Calculated properties

compound, symmetry, system, experiment, functional, remark, result
In2O3, Pbcn, -, In2O3 (Ia-3): electron mass = 0.3 m_e (crystalline), PBEsol, -, average electron effective mass 0.14 m0
Hf2VSe6, -, "sheet, -0.5% biaxial strain in its plane", -, PBE, -, density of states N(E) averaged over approximately EF ± 0.2 eV 0.515 states/eV per atom; spin polarization ratio near the Fermi energy 82.63 %; largest atomic spin magnetic moment 1.238 μ_B; energy difference ΔE with respect to the unstrained lattice 0.467 meV/atom; average in-plane stress (tensile positive) -0.379 N/m
Bi2O2Se (bismuth oxyselenide), "I4/mmm, tetragonal", "biaxial ε∥ = -1.6%, (001) plane", -, HSE06@PBE, -, calculated smallest direct gap 2.273 eV
M'-LuTaO4, P2/c, +1.5% uniaxial strain along [010], -, PBEsol, doubtful, average electron effective mass 1.96 m0
WZrSeTe3, P3m1, -1.5% uniaxial strain along [1-100], -, rev-vdW-DF2, -, density of states N(E) averaged over approximately EF ± 0.2 eV 0.364 states/eV per atom
InAl2N3, "Cmc21, orthorhombic", +0.75% uniaxial strain parallel to [001], -, r2SCAN, doubtful, orientationally averaged effective hole mass (harmonic average) 0.758 m0
Rb2KAsF6, Fm-3m, +1.5% shear strain between [001] and [110], -, LDA, -, calculated smallest direct gap 4.412 eV
W2MoCrC4, "Pmm2, orthorhombic", -, -, PBEsol, -, calculated energy gap 0.00 eV
MnFePt2, "Pmmm, orthorhombic", +1.6% uniaxial strain parallel to [010], -, PBE, -, density of states N(E) averaged over approximately EF ± 0.4 eV 0.645 states/eV per atom; largest atomic spin magnetic moment 3.578 μ_B; energy difference ΔE with respect to the unstrained lattice 1.842 meV/atom; uniaxial stress (tension positive) 2.714 GPa
GeSi4C, "P3m1, trigonal", -, -, LDA, -, calculated energy gap 0.00 eV
ScGe2SbS5, P3m1, -, -, rev-vdW-DF2, doubtful, orientationally averaged effective hole mass (harmonic average) 1.138 m0
10H-carborundum, "P3m1, trigonal", "uniaxial ε_[1-100] = +3.6%, ε⊥ = 0", unstrained SiC (phase not stated): electron mass = 0.6 m_e (mean value), r2SCAN, -, average electron effective mass 0.47 m0
ordered Ta0.5Nb0.5P, "Imm2, orthorhombic", "biaxial ε∥ = +3%, (100) plane", -, PBE, -, atomic volume 16.5 Å^3/atom
ordered Sn0.5Ge0.5Pb2, "P3m1, trigonal", -, -, PBE, without LO-TO splitting, highest Γ-point phonon frequency 158 cm^-1
NaCuSe, "P4/nmm, tetragonal", +2.4% uniaxial strain parallel to [110], -, PBEsol+D3(BJ), -, energy difference ΔE with respect to the unstrained lattice 1.682 meV/atom; uniaxial stress (tension positive) 1.316 GPa
NiPd2In, "F-43m, cubic", under an applied pressure of 2 GPa, -, PBE, -, density of states N(E) averaged over approximately EF ± 0.2 eV 0.564 states/eV per atom; average Fermi velocity 4.813 10⁵ m/s
SbAlO3, P4mm, -, -, rev-vdW-DF2, -, cell length a 3.590 Å; unit cell dimension c 4.476 Å; ρ_calc 5.663 g/cm^3; mean distance to the closest neighbouring atom 1.912 Å; smallest first-neighbour distance of oxygen 1.767 Å; distance from O to its farthest first-shell neighbor 1.886 Å
orthorhombic NiGe, Pnma, +1% biaxial strain in the (001) plane, -, WC, -, density of states N(E) averaged over approximately EF ± 0.2 eV 0.303 states/eV per atom
YAlO3 (yttrium monoaluminate), "Imma, orthorhombic", -1.5% uniaxial strain parallel to [100], -, r2SCAN, -, distance from Al to its farthest first-shell neighbor 1.916 Å; average transverse strain 0.316 %
ordered CoGe0.25Si0.75, "Pm, monoclinic", -, -, PBEsol, -, atomic volume 11.6 Å^3/atom
ordered Ta0.5Nb0.5Sb, "Imm2, orthorhombic", -, -, PW91, -, formation energy from the elements -0.07 eV/atom
Hg5STe4, R3m, -, -, PBEsol0, -, calculated energy gap 0.55 eV
W3PtS8, P-6m2, -, -, rev-vdW-DF2, -, atomic volume 18.2 Å^3/atom
ordered Sn0.25Si0.75, "P-4m2, tetragonal", -, -, LDA, -, arithmetic mean of the Voigt and Reuss shear moduli 47.74 GPa; modulus of elasticity (Hill average) 119.1 GPa; stiffness matrix element C11 148.9 GPa; stiffness matrix element C12 31.40 GPa; stiffness matrix element C13 54.65 GPa; stiffness matrix element C33 126.3 GPa